Computed values

## HgBa₂Sb₂ (space group #36)
HSE06 results
calculated E_g^dir: 0.50 eV